Simulation summary

Calculations on a Tc_Sn center in tetragonal rutile O2Sn (charge +2, spin 1/2, about D2h symmetry, nucleus: Sn with 6 O at 2.04 to 2.14 Å, 3.21 Å from the atom with the most spin, mean of 2 alike) with HSE06 (remark: the isotropic part lacks core polarization) yield an isotropic ¹¹⁹Sn hyperfine coupling constant A_iso of -590 MHz and an anisotropic ¹¹⁹Sn hyperfine coupling constant b (A∥ = a + 2b) of -20.4 MHz.